Simulation summary

According to PET-MAD-S 1.6 (machine-learned potential), ScTaB2 (Pmn21) (-1.5% uniaxial strain along [010]) has a strain energy per atom of 2.859 meV atom⁻¹ and a stress along the uniaxial loading direction (positive for tension) of -5.162 GPa.
According to DFT (PBEsol), WSiC2 (P3m1) has a formation energy from the elements of 0.2 eV per atom.
According to DFT (PBE), SrAl2ZrO6 (P4/mmm) has an electron band mass of 0.63 m_0.
At the PBE+D3(BJ) level, AlBNP (P-6m2) ((0001) in-plane biaxial strain of -1.6%) shows a calculated lowest direct band-gap energy E_dir of 0.950 eV.
At the DFT (PBE) level, ordered W0.25Mo0.75Se1.5Te0.5 (P3m1) shows a calculated band-gap energy of 0.7 eV.
According to SevenNet-0 (machine-learned potential), ordered In0.5Ga0.5SnO3 (R3) has a formation energy from the elements of -1.5 eV per atom.
At the PET-OMat-S (machine-learned potential) level, HfTaSi (Pnma) shows a mean atomic volume of 18 A^3/atom.
At the DFT (PBEsol) level, Mn2Fe3 (Fmmm) ((001) in-plane biaxial strain of -3.6%) shows a density of states within about 0.2 eV of the Fermi energy of 1.236 states/eV per atom, a spin polarization P close to the Fermi level of 31.69 %, a maximum spin magnetic moment on a single atom of 1.958 Bohr magnetons, a strain energy per atom of 48.63 meV atom⁻¹ and an average in-plane normal stress (+ tensile, − compressive) of -22.16 GPa.